| crystal | space group | case | method | result |
|---|---|---|---|---|
| Ag5ScF8 | C2/m | - | DFT-PBEsol | density 5.686 g/cm3; average nearest-neighbor distance 2.160 Å; unit-cell edge length a 9.648 Å; unit cell dimension b 7.330 Å; lattice parameter c 6.993 Å; lattice parameter β (conventional cell) 119.6 ° |
| BaPtAs | P-6m2 | - | r²SCAN-L | electronic density of states near the Fermi level (within about 0.2 eV) 0.721 states/eV per atom; mean Fermi speed 4.006 10⁵ m/s |
| Ga3NPSb | P3m1 | at 2 GPa | DFT-HSE06 | average volume per atom 19.3 A^3/atom |
| MgTiPtCu | F-43m | in the unit cell of MgTiPtPd | DFT-r2SCAN | electronic density of states near the Fermi level (within about 0.2 eV) 0.764 states/eV per atom; mean Fermi speed 3.361 10⁵ m/s; isotropically averaged Drude plasma energy 4.019 eV; direction-averaged resistivity scaling figure of merit (ρ0λ) 11.10 10⁻¹⁶ Ω m² |
| Fr2PbCl4 | I4/mmm | - | DFT-PBEsol | average volume per atom 39.1 A^3/atom |
| MgCN2 | R-3m | - | DFT (LDA) | theoretical bandgap energy 3.60 eV |
| LaCoSi3 | Fmm2 | - | TASK | electronic density of states near the Fermi level (within about 0.4 eV) 0.315 states/eV per atom |
| CsLiTe | P-6m2 | - | TASK | theoretical smallest direct gap 4.276 eV |
| Tl2Ga2S3Te | P3m1 | at 0.5 GPa | DFT-r2SCAN | theoretical bandgap energy 0.36 eV |
| TiRh2Ga | P4/mmm | - | DFT-PBEsol | Debye temperature from elastic constants 389.4 K |
| Ni3InC | Pm-3m | - | SevenNet-l3i5 (machine-learned potential) | frequency of the lowest Γ-point optical mode (negative values denote imaginary frequencies) -29.93 cm⁻¹ |
| RbNa2Sc3Se6 | Cm | - | DFT-PBEsol | K0 44 GPa |